{"formula": "a 2-atom Ti cluster on β-Si3N4(10-10) with 4.5 NH2 and 4.5 NH per nm²", "case": "lowest form found, unreacted with the surface", "xc": "rev-vdW-DF2", "remark": "the same calculation in r2SCAN+rVV10 missed its lab check; rests on an intact structure that is metastable against reacting with the surface; the flat form isn't level", "formation energy per atom with respect to bulk metal [eV]": 2.87, "E_bind per atom, free-atom reference (positive = stable) [eV]": 2.52}
{"formula": "Pd3 cluster on Ag(111)", "case": "lowest-energy isomer identified, without surface reaction", "xc": "RPBE", "remark": "the same calculation in r2SCAN+rVV10 missed its lab check; this method wrongly makes the bulk metal magnetic", "formation energy per atom with respect to bulk metal [eV]": 0.74}
{"formula": "Mg_5 on H-terminated Si(100)-(2×1), one H per dimer atom", "case": "lowest-energy isomer identified, without surface reaction", "xc": "r²SCAN+rVV10", "remark": "this method missed its lab check; a larger cell may hold a lower, longer shape; rests on an intact structure that is metastable against reacting with the surface", "formation energy per atom with respect to bulk metal [eV]": 1.20, "E_bind per atom, free-atom reference (positive = stable) [eV]": 0.62, "binding energy relative to separate adsorbed clusters of 3 and 2 atoms (positive if bound) [eV]": 0.59}
{"formula": "supported Nb_2 cluster on bare c-TaN(100) with a distorted substrate", "case": "lowest-energy isomer identified, without surface reaction", "xc": "RPBE", "remark": "the same calculation in r2SCAN+rVV10 missed its lab check; a soft, vacancy-free slab, unlike the real crystal", "formation energy per atom with respect to bulk metal [eV]": 1.76, "E_bind per atom, free-atom reference (positive = stable) [eV]": 4.63}